We ran rev-vdW-DF2 on a nanosheet of SSeSn (two monolayers stacked with a 180° twist, selenium above selenium) and found that its calculated VBM–CBM gap is 0.80 eV. We ran PBE+D3(BJ) on NbS2Se2Ta [P3m1] ((4+4) SL) and found that its calculated VBM–CBM gap is 0.00 eV. We ran LDA on S2Se2SnZr [P3m1] and found that its calculated VBM–CBM gap is 0.27 eV. We ran GGA-PBEsol on Br3Cl3La2 [P-6] ((3+3) SL) and found that its calculated VBM–CBM gap is 3.49 eV. When BrIIn2 [C2/m] ((2+2) SL) is calculated with HSE06@PBE, the calculated VBM–CBM gap is 1.23 eV. When a nanosheet of GaInSSe (bilayer, parallel stacking, S over Se) is calculated with vdW-DF2, the calculated VBM–CBM gap is 1.29 eV. We ran GGA-PBE on a sheet of PtSeTe (two layers, parallel, Te over Se) and found that its calculated VBM–CBM gap is 0.44 eV. When Si3Sn [P3m1] is calculated with r2SCAN+rVV10+SOC, the calculated VBM–CBM gap is 0.00 eV.